Relaxed structures from a DFT study of randomly placed Ti atoms on Ru sites in Ru (P63/mmc); 6.2 per 100 lattice sites

They can include metastable forms, forms that only their symmetry keeps from distorting, and reference structures, such as a clean host or a free molecule. Many lattices were held, and may come from another functional. Learned potentials proposed many of the starting structures, and made any amorphous part.

A periodic cell (180 Ru and 12 Ti atoms), relaxed in PBEsol with the lattice free:
192
Lattice="5.3826 -9.3203 -8.5161 10.7616 -0.0055 8.52 -5.3772 -9.322 8.5215" pbc="T T T"
Ru 4.036 -8.543 -5.357
Ru 6.717 -8.545 -5.352
Ru 5.384 -10.851 -5.306
Ru 2.695 -12.43 -3.169
Ru 5.377 -12.421 -3.201
Ru 4.017 -10.096 -3.226
Ru 6.753 -10.08 -3.224
Ru 9.419 -10.104 -3.213
Ru 2.688 -7.753 -3.209
Ru 5.381 -7.777 -3.218
Ru 8.062 -7.753 -3.217
Ru 4.013 -5.459 -3.233
Ti 2.705 -15.531 -1.068
Ru 1.345 -13.199 -1.057
Ru 4.023 -13.19 -1.094
Ru 6.744 -13.213 -1.071
Ti 5.391 -10.867 -1.136
Ru 8.082 -10.894 -1.073
Ru 10.77 -10.87 -1.066
Ti 1.356 -8.603 -1.068
Ru 12.123 -8.56 -1.063
Ru 4.046 -8.54 -1.069
Ru 6.722 -8.534 -1.056
Ti 9.433 -8.511 -1.131
Ru 2.695 -6.219 -1.058
Ti 5.358 -6.185 -1.074
Ru 8.091 -6.2 -1.081
Ru 1.341 -3.873 -1.068
Ru 2.694 -10.901 -1.042
Ru 4.014 -3.877 -1.044
Ru 0.006 -3.114 1.045
Ru 5.378 -3.113 1.022
Ru 0.015 -17.086 1.059
Ru 2.691 -17.095 1.082
Ru 1.347 -14.757 1.076
Ru 4.046 -14.786 1.097
Ru 6.741 -14.782 1.064
Ti 5.389 -12.464 1.148
Ru 10.761 -12.454 1.067
Ru 0.003 -12.44 1.1
Ru 2.683 -12.427 1.053
Ru 8.093 -12.446 1.072
Ru 1.353 -10.112 1.094
Ru 4.018 -10.098 1.098
Ru 6.712 -10.078 1.091
Ru 12.12 -10.087 1.052
Ru 14.793 -10.111 1.061
Ru 0.002 -7.775 1.123
Ru 2.693 -7.765 1.078
Ru 5.377 -7.785 1.087
Ru 8.056 -7.77 1.078
Ru 10.775 -7.762 1.086
Ru 13.446 -7.768 1.073
Ru 1.348 -5.444 1.093
Ru 4.031 -5.433 1.11
Ru 6.717 -5.433 1.079
Ru 9.411 -5.447 1.074
Ru 2.684 -3.106 1.077
Ru 1.348 -0.77 1.06
Ti 9.423 -10.128 1.152
Ru 4.046 -17.864 3.22
Ru 0.004 -15.534 3.226
Ru 2.7 -15.544 3.159
Ru 5.384 -15.529 3.196
Ru 8.077 -15.542 3.206
Ru -1.356 -13.206 3.172
Ru 1.353 -13.199 3.192
Ru 4.029 -13.214 3.239
Ru 6.746 -13.216 3.23
Ru 9.419 -13.21 3.197
Ru 12.102 -13.22 3.182
Ru 0.001 -10.879 3.199
Ru 2.697 -10.884 3.215
Ru 5.379 -10.87 3.224
Ru 8.055 -10.898 3.233
Ru 10.768 -10.89 3.216
Ru 13.455 -10.87 3.18
Ru 1.353 -8.551 3.192
Ru 12.107 -8.561 3.208
Ru -1.342 -8.549 3.207
Ru 4.042 -8.546 3.231
Ru 6.736 -8.548 3.225
Ru 9.403 -8.54 3.197
Ru 0.018 -6.226 3.195
Ru 2.694 -6.215 3.228
Ru 5.367 -6.228 3.18
Ru 8.085 -6.233 3.205
Ru 10.76 -6.208 3.217
Ru 13.45 -6.224 3.161
Ti -1.348 -3.889 3.187
Ru 1.364 -3.887 3.192
Ru 4.024 -3.886 3.215
Ti 6.739 -3.885 3.198
Ru 9.433 -3.881 3.186
Ru 2.686 -1.555 3.164
Ru 5.392 -1.54 3.184
Ru 5.401 -17.083 5.288
Ru 8.073 -17.097 5.333
Ru 1.367 -14.777 5.293
Ru 6.735 -14.769 5.337
Ru 9.417 -14.769 5.326
Ru 12.114 -14.762 5.304
Ru -2.705 -12.418 5.322
Ti -0.004 -12.442 5.336
Ru 2.706 -12.421 5.326
Ru 5.387 -12.439 5.312
Ru 10.761 -12.442 5.348
Ru -1.354 -10.089 5.319
Ru 1.36 -10.085 5.324
Ru 6.738 -10.087 5.349
Ru 9.422 -10.098 5.314
Ru 12.115 -10.109 5.312
Ru -2.69 -7.785 5.299
Ru -0.001 -7.765 5.343
Ru 2.684 -7.769 5.315
Ru 5.389 -7.769 5.319
Ru 8.071 -7.767 5.348
Ru 10.763 -7.771 5.297
Ru -1.348 -5.438 5.314
Ru 1.338 -5.439 5.306
Ru 4.042 -5.43 5.332
Ru 9.399 -5.429 5.292
Ru 12.113 -5.436 5.303
Ru 2.692 -3.102 5.33
Ru 5.376 -3.108 5.323
Ru 10.758 -3.129 5.335
Ru 6.717 -0.771 5.323
Ru 4.046 -14.77 5.352
Ru 8.083 -12.432 5.353
Ru 4.029 -10.097 5.359
Ru 6.724 -5.444 5.352
Ru 8.08 -3.109 5.352
Ru -2.683 -10.875 7.441
Ru 2.681 -10.88 7.419
Ru 5.384 -10.882 7.439
Ru -4.049 -8.555 7.445
Ru 4.042 -8.542 7.449
Ti 10.735 -6.173 7.449
Ru 6.725 -3.888 7.426
Ru 8.064 -1.542 7.449
Ru 9.423 -17.862 7.454
Ru 5.387 -15.511 7.468
Ru 8.076 -15.541 7.454
Ru 10.754 -15.547 7.471
Ru 1.358 -13.191 7.497
Ru 4.046 -13.206 7.463
Ru 6.735 -13.207 7.456
Ru 9.42 -13.216 7.456
Ru 0.007 -10.869 7.463
Ru 8.077 -10.881 7.461
Ru 10.751 -10.901 7.463
Ru -1.326 -8.552 7.47
Ru 1.357 -8.55 7.454
Ru 9.403 -8.556 7.453
Ru 6.723 -8.547 7.467
Ru 0.031 -6.212 7.462
Ru 2.697 -6.217 7.454
Ru 5.377 -6.219 7.459
Ru 8.046 -6.221 7.472
Ru 4.033 -3.886 7.47
Ru 9.411 -3.863 7.472
Ru 10.765 -1.548 7.451
Ru 6.729 -14.763 9.594
Ru 9.422 -14.772 9.576
Ru 2.707 -12.434 9.571
Ru 5.389 -12.447 9.583
Ru 8.078 -12.426 9.58
Ru -1.339 -10.104 9.596
Ru 1.344 -10.105 9.605
Ti 4.045 -10.099 9.589
Ru 6.75 -10.1 9.594
Ru 9.418 -10.102 9.567
Ru 0.004 -7.765 9.582
Ru 2.689 -7.763 9.585
Ru 5.402 -7.769 9.597
Ru 8.084 -7.77 9.582
Ru 4.039 -5.442 9.579
Ru 6.735 -5.44 9.599
Ru 9.428 -5.432 9.581
Ru 8.054 -3.103 9.567
Ru 6.731 -13.199 11.708
Ru 2.69 -10.856 11.737
Ru 5.39 -10.882 11.741
Ru 8.085 -10.885 11.724
Ru 1.363 -8.559 11.696
Ru 4.045 -8.551 11.736
Ru 6.724 -8.555 11.702
Ru 5.38 -6.229 11.711
Ru 8.059 -6.241 11.741
Ru 4.037 -10.101 13.835
Ru 6.733 -10.097 13.847
Ru 5.398 -7.766 13.857

A periodic cell (180 Ru and 12 Ti atoms), relaxed in PBEsol with the lattice free:
192
Lattice="-8.0658 9.3227 -4.2589 -2.6875 4.6589 12.7693 10.7682 9.3338 -0.002" pbc="T T T"
Ru -6.72 8.554 -3.231
Ru -5.375 10.885 -3.197
Ru -2.69 10.887 -3.202
Ru -4.027 13.212 -3.197
Ru -1.338 13.215 -3.204
Ru 0.015 15.549 -3.195
Ru 2.679 15.553 -3.241
Ru 1.354 17.869 -3.196
Ti -4.004 5.374 -1.142
Ru -1.324 5.439 -1.068
Ru 1.352 5.451 -1.062
Ru 2.697 7.747 -1.065
Ru -5.347 7.797 -1.117
Ru -2.692 7.789 -1.066
Ru -0.015 7.76 -1.078
Ru -6.7 10.119 -1.072
Ru -4.038 10.113 -1.08
Ru -1.349 10.093 -1.078
Ti 1.299 10.102 -1.055
Ti 4.12 10.143 -1.078
Ru -5.372 12.429 -1.091
Ru -0.001 12.452 -1.077
Ru 1.348 14.748 -1.075
Ru 4.051 14.741 -1.067
Ru -1.342 14.769 -1.082
Ru 0 17.092 -1.08
Ti 2.732 17.095 -1.053
Ru 6.77 10.081 -1.033
Ru -2.683 12.438 -1.049
Ru 2.667 12.443 -1.034
Ru 5.397 12.437 -1.037
Ru 8.114 12.425 -1.039
Ru 2.696 6.22 1.048
Ru -1.327 8.554 1.044
Ru -8.062 10.866 1.035
Ru -2.694 10.879 1.036
Ru -6.714 13.217 1.033
Ru -4.036 13.227 1.036
Ru -1.345 13.219 1.037
Ru 1.34 13.209 1.045
Ru 0.009 15.55 1.037
Ti 5.29 15.601 1.037
Ru 0.007 1.559 1.084
Ru -1.355 3.898 1.077
Ru 1.346 3.889 1.061
Ru -2.688 6.233 1.06
Ru 0.004 6.221 1.081
Ru 5.377 6.215 1.076
Ru 1.358 8.537 1.076
Ru 4.033 8.544 1.086
Ru 6.725 8.541 1.059
Ru -6.737 8.585 1.085
Ru -4.01 8.555 1.053
Ru -5.383 10.893 1.069
Ru -0.017 10.89 1.113
Ru 2.701 10.88 1.096
Ru 5.401 10.863 1.103
Ru 8.086 10.881 1.057
Ru 4.044 13.173 1.066
Ru 6.727 13.223 1.091
Ru -2.681 15.531 1.065
Ru 2.637 15.54 1.092
Ru -1.336 17.87 1.053
Ru 1.348 17.877 1.101
Ru 0.001 3.111 3.2
Ru -1.319 5.441 3.192
Ru 1.35 5.453 3.183
Ru 4.034 5.45 3.184
Ru -5.366 7.793 3.211
Ru -2.689 7.784 3.191
Ru -0.007 7.774 3.2
Ru 2.699 7.768 3.215
Ru 5.39 7.767 3.199
Ru -6.708 10.095 3.218
Ru -4.044 10.094 3.184
Ru -1.342 10.064 3.177
Ru 1.349 10.091 3.163
Ru 4.047 10.105 3.189
Ru 6.749 10.093 3.213
Ru 9.422 10.112 3.173
Ti -8.046 12.438 3.171
Ru -5.37 12.426 3.182
Ti -2.685 12.432 3.193
Ru 0.022 12.443 3.173
Ru 2.674 12.427 3.203
Ru 5.368 12.407 3.18
Ru 8.094 12.411 3.192
Ru -4.025 14.79 3.185
Ru -1.33 14.789 3.185
Ru 1.349 14.758 3.213
Ru 4.051 14.759 3.177
Ru -2.678 17.098 3.188
Ru 0.01 17.093 3.192
Ru 2.713 17.098 3.165
Ru 1.343 19.424 3.198
Ti -4.001 5.398 3.265
Ru -1.363 3.883 5.288
Ru -2.674 6.236 5.341
Ru 0.015 6.212 5.339
Ru 2.692 6.217 5.316
Ru -4.017 8.546 5.314
Ru -1.339 8.534 5.321
Ru 1.35 8.532 5.318
Ru 4.038 8.548 5.32
Ru -8.056 10.877 5.326
Ru -5.37 10.892 5.304
Ti -0.013 10.884 5.309
Ru 2.713 10.86 5.328
Ru 5.392 10.856 5.337
Ru 8.084 10.888 5.318
Ru -9.416 13.211 5.329
Ru -6.711 13.216 5.342
Ru -4.028 13.217 5.344
Ru 1.349 13.235 5.334
Ti 4.047 13.214 5.308
Ru 6.759 13.202 5.348
Ru -5.377 15.548 5.317
Ru -2.678 15.538 5.311
Ru 0.008 15.542 5.305
Ru 2.678 15.561 5.305
Ru -4.03 17.874 5.315
Ru -1.342 17.877 5.312
Ru 1.364 17.88 5.343
Ru 4.037 17.891 5.311
Ru 0.012 20.212 5.304
Ru -2.709 10.877 5.351
Ru -1.342 13.238 5.351
Ru 5.395 15.573 5.351
Ru -5.357 7.789 7.419
Ru 0.003 7.778 7.445
Ru -4.029 10.095 7.444
Ru 4.04 10.104 7.437
Ru -8.057 12.439 7.404
Ru -5.371 12.438 7.45
Ru -2.681 12.432 7.42
Ru 4.057 14.746 7.437
Ru -6.72 14.776 7.448
Ru -4.03 14.773 7.439
Ru 6.74 14.76 7.399
Ru -2.685 17.102 7.421
Ru 0.008 17.1 7.412
Ru 2.708 17.098 7.41
Ru -1.331 19.42 7.444
Ru 1.36 19.43 7.418
Ru -1.337 5.454 7.46
Ru 1.358 5.462 7.451
Ru -2.693 7.773 7.481
Ru 2.697 7.771 7.461
Ru -6.72 10.106 7.474
Ru -1.34 10.096 7.474
Ru 1.36 10.093 7.469
Ru 6.744 10.103 7.465
Ru 0.009 12.429 7.456
Ru 2.695 12.412 7.462
Ru 5.396 12.437 7.485
Ru 8.072 12.43 7.479
Ru -1.35 14.764 7.457
Ru 1.36 14.762 7.459
Ru -5.374 17.1 7.46
Ru 0.019 21.76 7.472
Ru -8.062 10.905 9.549
Ru -5.362 10.894 9.53
Ru -2.692 15.549 9.548
Ru 0.004 15.527 9.513
Ru 2.696 15.536 9.543
Ru 4.061 17.883 9.53
Ru -2.674 6.223 9.587
Ru 0.006 6.21 9.572
Ru -1.341 8.543 9.589
Ru 1.351 8.543 9.583
Ru -4.022 8.558 9.59
Ru -2.684 10.885 9.578
Ru 0.009 10.878 9.553
Ru 2.702 10.875 9.6
Ru 5.389 10.875 9.596
Ru -6.718 13.211 9.568
Ru -4.013 13.222 9.565
Ru -1.344 13.207 9.565
Ru 1.345 13.209 9.574
Ru 4.035 13.195 9.557
Ru 6.732 13.201 9.592
Ti 5.389 15.554 9.567
Ru -1.349 17.87 9.563
Ti 1.362 17.866 9.593
Ru -1.335 5.453 11.705
Ru -2.687 7.765 11.721
Ru 0.009 7.769 11.691
Ru 1.344 10.101 11.698
Ru 4.045 10.104 11.696
Ru 2.708 12.423 11.705
Ru 5.393 12.431 11.692
Ru 6.748 14.768 11.709

A periodic cell (180 Ru and 12 Ti atoms), relaxed in PBEsol with the lattice free:
192
Lattice="1.3476 -2.3315 12.7743 -12.1127 -6.9923 -0.0012 6.7228 -11.6433 -4.2537" pbc="T T T"
Ru -5.387 -17.102 -3.194
Ru -2.702 -17.084 -3.208
Ru -4.047 -14.752 -3.172
Ru -1.356 -14.755 -3.213
Ru 1.313 -14.775 -3.224
Ti 2.684 -12.452 -3.179
Ru -0.034 -12.408 -3.168
Ru 5.393 -12.425 -3.184
Ru 4.048 -10.089 -3.183
Ru -4.04 -17.853 -1.067
Ru -5.386 -15.534 -1.085
Ru -2.692 -15.53 -1.109
Ru -0.031 -15.518 -1.06
Ru -6.713 -13.207 -1.058
Ru -4.055 -13.191 -1.108
Ru -1.37 -13.204 -1.08
Ru 1.32 -13.152 -1.059
Ru -8.075 -10.861 -1.107
Ru -5.391 -10.878 -1.057
Ru -0.005 -10.868 -1.086
Ru 5.38 -10.875 -1.075
Ru -6.729 -8.536 -1.06
Ru -4.044 -8.538 -1.087
Ru -1.348 -8.527 -1.07
Ru 1.342 -8.546 -1.066
Ru 4.035 -8.527 -1.057
Ru -2.697 -6.212 -1.081
Ru 0.01 -6.212 -1.072
Ru 2.682 -6.219 -1.069
Ru 1.361 -3.891 -1.067
Ru 4.053 -13.179 -1.033
Ru -2.694 -10.864 -1.045
Ru 2.68 -10.869 -1.043
Ru -2.706 -17.101 1.037
Ru -2.708 -12.412 1.027
Ru 2.696 -12.424 1.044
Ru -9.432 -10.091 1.048
Ru -4.043 -10.082 1.043
Ru -1.355 -10.077 1.025
Ru -2.701 -7.773 1.048
Ru -1.362 -5.445 1.02
Ru -2.689 -3.121 0.992
Ru 0.013 -3.094 1.035
Ru -5.39 -17.099 1.076
Ru -6.761 -14.769 1.05
Ti -4.054 -14.765 1.074
Ru -1.347 -14.776 1.079
Ru 1.327 -14.769 1.102
Ti -8.085 -12.423 1.07
Ru -5.379 -12.4 1.072
Ti -0.028 -12.424 1.081
Ru 5.38 -12.439 1.061
Ru -6.716 -10.085 1.062
Ru 1.348 -10.095 1.068
Ru 4.027 -10.091 1.063
Ru -10.764 -7.767 1.065
Ru -8.077 -7.772 1.061
Ru -5.392 -7.761 1.064
Ru 0 -7.77 1.07
Ru 2.69 -7.789 1.069
Ru -6.735 -5.429 1.067
Ru -4.027 -5.433 1.052
Ru 1.327 -5.415 1.055
Ti -1.264 -3.822 3.115
Ru -4.05 -17.873 3.168
Ti -1.349 -17.858 3.193
Ru -5.364 -15.538 3.181
Ru -2.697 -15.519 3.233
Ru -0.011 -15.509 3.196
Ru 2.692 -15.537 3.174
Ru -6.719 -13.203 3.226
Ru -4.043 -13.198 3.217
Ru -1.341 -13.227 3.226
Ru 1.355 -13.202 3.241
Ru 4.033 -13.192 3.22
Ru 6.727 -13.181 3.224
Ru -8.064 -10.852 3.198
Ru -5.407 -10.873 3.179
Ti -2.681 -10.867 3.189
Ru 0.018 -10.864 3.228
Ru 2.682 -10.87 3.179
Ru 5.369 -10.881 3.162
Ru -9.421 -8.542 3.184
Ru -6.721 -8.539 3.188
Ru -4.041 -8.514 3.184
Ru -1.355 -8.504 3.171
Ru 1.349 -8.548 3.177
Ru 4.04 -8.538 3.188
Ru -8.076 -6.218 3.206
Ru -5.389 -6.224 3.179
Ru -2.676 -6.238 3.176
Ru 0.011 -6.203 3.154
Ru 2.681 -6.22 3.209
Ti -4.093 -3.865 3.19
Ru 1.388 -3.9 3.189
Ru 0.024 -1.514 3.203
Ru -4.035 -19.427 5.326
Ti -5.4 -17.089 5.318
Ru -0.008 -17.08 5.333
Ru -6.757 -14.756 5.322
Ru -1.351 -14.763 5.341
Ru 1.334 -14.757 5.343
Ru -4.038 -14.739 5.325
Ru -8.085 -12.421 5.279
Ru -5.381 -12.412 5.318
Ru -0.007 -12.42 5.302
Ru 2.692 -12.425 5.32
Ru 5.385 -12.447 5.321
Ru -9.428 -10.103 5.333
Ru -6.723 -10.1 5.342
Ru -4.044 -10.084 5.343
Ru 1.355 -10.12 5.345
Ru 4.02 -10.09 5.317
Ru -10.765 -7.762 5.325
Ru -8.075 -7.781 5.298
Ru -5.388 -7.77 5.337
Ru -2.727 -7.796 5.319
Ti 0.033 -7.827 5.331
Ru 2.723 -7.767 5.339
Ru -6.72 -5.438 5.293
Ru -4.056 -5.433 5.34
Ru 1.345 -5.425 5.325
Ru 0.016 -3.099 5.344
Ru -2.691 -17.071 5.374
Ru 4.016 -14.752 5.358
Ru -2.697 -12.425 5.363
Ru -1.344 -10.119 5.359
Ti -1.393 -5.413 5.383
Ru -2.703 -3.093 5.386
Ru -1.342 -17.864 7.434
Ru 2.68 -15.529 7.423
Ti -6.728 -13.201 7.447
Ru -8.074 -10.857 7.448
Ru -2.689 -10.87 7.436
Ru 2.698 -10.877 7.448
Ru 4.032 -8.558 7.45
Ru 2.67 -6.226 7.445
Ru 1.353 -3.896 7.442
Ru -4.04 -17.872 7.484
Ru -5.359 -15.542 7.489
Ru -2.703 -15.529 7.457
Ru 0.002 -15.529 7.458
Ru -4.026 -13.209 7.472
Ru -1.343 -13.2 7.466
Ru 1.347 -13.2 7.459
Ru 4.035 -13.205 7.457
Ru 6.723 -13.201 7.459
Ru -5.388 -10.853 7.456
Ru -0.001 -10.869 7.454
Ru 5.376 -10.869 7.481
Ru -9.434 -8.558 7.455
Ru -6.718 -8.555 7.464
Ru -4.034 -8.536 7.469
Ru -1.357 -8.533 7.482
Ru 1.355 -8.548 7.477
Ru -5.374 -6.219 7.462
Ru -2.688 -6.229 7.492
Ru 0.016 -6.21 7.514
Ru -1.343 -3.871 7.485
Ru -5.396 -17.089 9.554
Ru -6.735 -14.77 9.637
Ru -1.345 -14.751 9.559
Ru -4.046 -14.747 9.571
Ru -8.088 -12.424 9.577
Ru -5.375 -12.424 9.585
Ru -2.694 -12.425 9.591
Ru -0.009 -12.419 9.556
Ru 2.672 -12.423 9.568
Ru -9.416 -10.093 9.583
Ru -6.728 -10.109 9.581
Ru -4.04 -10.098 9.584
Ru -1.353 -10.107 9.587
Ru 1.347 -10.105 9.599
Ru 4.026 -10.095 9.585
Ru -8.081 -7.775 9.6
Ru -5.392 -7.769 9.583
Ru -2.695 -7.773 9.61
Ru -0.004 -7.778 9.582
Ru 2.696 -7.752 9.579
Ru -4.042 -5.435 9.577
Ru -1.358 -5.444 9.568
Ru 1.356 -5.438 9.601
Ru 0.017 -3.103 9.589
Ru -8.065 -10.871 11.711
Ru -6.722 -8.553 11.727
Ru -9.425 -8.541 11.721
Ru -4.044 -8.541 11.713
Ru -5.385 -6.225 11.71
Ru -2.694 -6.218 11.716
Ru 0.012 -6.223 11.706
Ru -1.333 -3.88 11.674
Ru 1.352 -3.875 11.689
